First-principles data

ScFe4Si2 (Pnnm); r2SCAN; site magnetic moment (max.) 2.43 Bohr magnetons; saturation magnetization 0.00 T; unsigned degree of spin polarisation at EF 0.0 %; energetic preference for ferromagnetism over the lowest-lying alternative ordering -7 meV per magnetic atom